First-principles data

| Compound | Space group | Functional | Remark | Energy of mixing from Cd5S4Se and Zn5S4Se in the Imm2 structure [meV/atom] |
|---|---|---|---|---|
| ordered Zn0.8Cd0.2S0.8Se0.2 | #8 | DFT (LDA) | doubtful: it includes the strain energy of another functional's geometry | 7.781 |